CrFe$_2$Co$_2$Ni$_7$ [P$\bar{4}$m2] / DFT (LDA) / density of states within about 0.4 eV of the Fermi level: 1.160 states/eV per atom / spin polarisation near the Fermi level: -17.76 % / largest spin moment on one atom: 2.757 μB
AgAlPt3O8 [R3m] / PW91 / volume: 12.2 Å³ per atom
PbCd5S3Se3 [Cm], +2.25% shear strain between [100] and [010] / SevenNet-0+D3(BJ) (machine-learned potential) / energy relative to the unstrained cell: 0.191 meV/atom / shear stress: 0.108 GPa
La3HgN [Pm-3m], at 1 GPa / DFT (PBE) (remark: without LO-TO splitting) / highest zone-center phonon frequency: 306 cm⁻¹
AgAl$_3$ [P$\bar{6}$m2] / DFT (PBE) / density of states within about 0.2 eV of the Fermi level: 0.322 states/eV per atom / mean Fermi velocity: 10.68 10⁵ m/s / Drude plasma energy (mean over directions): 8.795 eV / Drude plasma energy (in the basal plane): 8.725 eV / Drude plasma energy (along c): 8.934 eV / resistivity times mean free path, ρλ (mean over directions): 8.108 10⁻¹⁶ Ω m²
zinc silicon nitride (ZnSiN$_2$) [R3m], (0001)-plane biaxial strain: -2.4% / DFT (PBEsol) / lattice constant a: 2.985 Å / lattice constant c: 15.69 Å / density: 4.998 g/cm³ / mean distance to the nearest neighbour: 1.764 Å / shortest distance from Zn to its first shell of neighbours: 1.919 Å / longest distance from Zn to its first shell of neighbours: 2.080 Å
In2AlN2Sb [P3m1] / PET-MAD-S 1.6 (machine-learned potential) / volume: 18.5 Å³ per atom
CaZrNP [R3m] / PET-OMAD-S (machine-learned potential) / formation energy: -1.38 eV per atom
BiAl3O6 [R3] / DFT (r2SCAN) / elastic constant C13: 94.77 GPa / elastic constant C33: 336.4 GPa / elastic constant C44: 84.69 GPa / Poisson's ratio (Hill average): 0.281 / longitudinal speed of sound in a polycrystal: 7.172 km/s / transverse speed of sound in a polycrystal: 3.960 km/s
Na$_6$GaAlF$_{12}$ [R$\bar{3}$m] / DFT (PBEsol) / calculated smallest direct gap: 5.654 eV
Nb$_2$TiVO$_8$ [Cm], (001)-plane biaxial strain: -1.6% / DFT (PBEsol) / density of states within about 0.4 eV of the Fermi level: 0.382 states/eV per atom / spin polarisation near the Fermi level: 63.94 % / largest spin moment on one atom: 1.218 μB / energy relative to the unstrained cell: 6.566 meV/atom / mean in-plane stress, positive in tension: -5.423 GPa
beta-bismuth monoiodide / PET-OMAD-S (machine-learned potential) (remark: doubtful: it includes the strain energy of another functional's geometry) / formation energy: -0.39 eV per atom [observed: formation enthalpy = -13.33 kcal/mol (298 K)]
Ge$_{15}$Si [P3m1], (0001)-plane biaxial strain: +2.4% / DFT (PBE) / mean in-plane stress, positive in tension: 3.249 GPa
cadmium pyroniobate (Cd$_2$Nb$_2$O$_7$) [Fd$\bar{3}$m] / MACE-MPA-0 (machine-learned potential) / formation energy: -2.19 eV per atom
Ga$_5$P$_2$As$_2$Sb [Cm], (001)-plane biaxial strain: -1% / DFT (PBEsol) / lattice constant a: 13.12 Å / lattice constant b: 3.962 Å / lattice constant c: 9.808 Å / density: 5.072 g/cm³ / mean distance to the nearest neighbour: 2.392 Å / shortest distance from P to its first shell of neighbours: 2.338 Å
ScTaV4 [F-43m] / PET-OMat-S (machine-learned potential) / volume: 15.8 Å³ per atom
Hf$_4$P$_2$Se$_3$SCl$_2$, freestanding sheet / DFT (r2SCAN) (remark: doubtful) / electron affinity: 5.02 eV
MnFeCo6 [Fm-3m] / DFT (PBE) (remark: doubtful) / density of states within about 0.2 eV of the Fermi level: 1.433 states/eV per atom / spin polarisation near the Fermi level: -20.89 %
TiReSe$_4$ [P$\bar{6}$m2] / LAK / net magnetic moment: 0.17 μB per atom
MgZn$_2$O$_3$ [Cm], (001)-plane biaxial strain: +1.6% / DFT (LDA) / mean in-plane stress, positive in tension: 3.247 GPa
Pb$_3$C$_2$Ge [P3m1] / DFT (PBE) / formation energy: 1.18 eV per atom
SnSi$_5$ [P3m1] / GFN1-xTB (tight binding) / elastic constant C44: 30.71 GPa / Poisson's ratio (Hill average): 0.291 / Vickers hardness (empirical estimate): 5.553 GPa / longitudinal speed of sound in a polycrystal: 6.377 km/s / transverse speed of sound in a polycrystal: 3.465 km/s / elastic Debye temperature: 402.3 K
2H-WSSe, (0001)-plane biaxial strain: +1% / DFT (LDA) / mean electron effective mass: 0.49 electron masses
YSc$_3$O$_6$ [R3], (11$\bar{2}$0)-plane biaxial strain: +3% / DFT (PBE) / lattice constant c: 14.91 Å / density: 4.102 g/cm³ / mean distance to the nearest neighbour: 2.098 Å / shortest distance from O to its first shell of neighbours: 2.065 Å / longest distance from O to its first shell of neighbours: 2.431 Å / strain normal to the (11-20) plane: -2.528 %